formula  space group  theory  calculated lowest direct band-gap energy E_dir [eV]
elpasolite Cs2NaYF6  Fm-3m  DFT (PBEsol)  7.080
monoclinic RbKP2F8  C2  HISS+SOC  6.987